Simulation summary

Task: estimate the DFT (PBEsol) result for TlGaAlSb3 [Imm2].
Answer: ΔEf 0.00 eV atom⁻¹

Q: What does DFT (PBEsol) give for trigonal GeVCSn [P3m1] (remark: not the ground state)?
A: The ΔEf is 0.69 eV atom⁻¹.

Task: estimate the DFT (PBEsol) result for rhombohedral BaAl2ZrO6 [R32].
Answer: ΔEf -2.98 eV atom⁻¹

Task: estimate the MACE-MPA-0 (machine-learned potential) result for rhombohedral Cs4TiSnI12 [R-3m].
Answer: ΔEf -1.20 eV atom⁻¹

Q: What does DFT-LDA give for monoclinic Ti4Si3Ge [C2/m] (remark: doubtful: it includes the strain energy of another functional's geometry)?
A: The ΔEf is -0.58 eV atom⁻¹.

Q: What does revTPSS give for monoclinic CrHfCN [Cm] (remark: doubtful: it includes the strain energy of another functional's geometry)?
A: The ΔEf is -0.86 eV atom⁻¹.

Q: What does DFT (PBE) give for SnPb3C2Ge2 [Pmm2]?
A: The ΔEf is 0.90 eV atom⁻¹.

Task: estimate the DFT (PBE) result for Zr3V3C [Fd-3m].
Answer: ΔEf -0.21 eV atom⁻¹

Task: estimate the DFT (PBEsol) result for hexagonal Ni7Sn4 [P-6m2] (remark: doubtful: it includes the strain energy of another functional's geometry).
Answer: ΔEf -0.23 eV atom⁻¹

Q: What does PBE+U give for tetragonal Gd2Cu6As5 [I4/mmm]?
A: The ΔEf is -0.41 eV atom⁻¹.

Task: estimate the DFT (PBE) result for Ni12PbSn3 [P4/mmm].
Answer: ΔEf -0.10 eV atom⁻¹

Q: What does DFT (PBEsol) give for a free-standing 2D crystal of WSSe?
A: The ΔEf is -0.75 eV atom⁻¹.

Task: estimate the MACE-MPA-0 (machine-learned potential) result for trigonal BaNbAsO6 [P312].
Answer: ΔEf -2.38 eV atom⁻¹

Q: What does DFT-LDA give for cubic AgCuPtSn [F-43m] (remark: doubtful: it includes the strain energy of another functional's geometry)?
A: The ΔEf is -0.11 eV atom⁻¹.

Task: estimate the DFT (PBEsol) result for tetragonal HfTi2MoN4 [P4/mmm].
Answer: ΔEf -1.53 eV atom⁻¹

Task: estimate the MACE-MPA-0 (machine-learned potential) result for cubic AgAu2Sn [F-43m].
Answer: ΔEf -0.03 eV atom⁻¹